Calculated properties

rhombohedral InGa4Al3N8 in #160 by r2SCAN meta-GGA -> calculated energy gap 1.49 eV
cubic MgRuPdIn in #216, -0.8% (111) biaxial strain by PET-OMAD-S (machine-learned potential) -> ΔE vs. the undeformed cell 1.893 meV/atom, ⟨σ∥⟩ (tension positive) -2.397 GPa
trigonal Nb2TiSiC4 in #156 by PET-OMat-S (machine-learned potential) -> G_VRH 57.97 GPa, polycrystalline Young's modulus (Hill) 156.5 GPa, C11 263.5 GPa, C12 109.9 GPa, C13 143.9 GPa, C33 245.2 GPa
cubic AuZnGe in #216 by r2SCAN meta-GGA -> electronic density of states near the Fermi level (within about 0.2 eV) 0.278 states/eV per atom, mean magnitude of the group velocity on the Fermi surface 11.00 10⁵ m/s, unscreened plasma energy averaged over polarisation directions 7.056 eV, ρ0λ averaged over transport directions 11.61 10⁻¹⁶ Ω m²
NdIr2 in Fd-3m by AM05+U -> net magnetic moment μ 1.07 μ_B/atom [experimental value: saturation moment per atom = 0.533 μB (MgCu2 type, 0 K)]
tetragonal Li2LaGaO4 in #121 by DFT (PBEsol) -> electron effective mass 0.52 m₀
orthorhombic Nb2WCN2 in #38 by r²SCAN+SOC -> E_form -0.75 eV per atom
tetradymite-type Bi2Te2Se, [1-100] axis strained uniaxially by +1.5% by DFT-LDA -> cell volume per atom 31.3 A^3/atom